linear response in LDA run on BeB2 (P6/mmm) finished: maximum Stoner factor = 0.34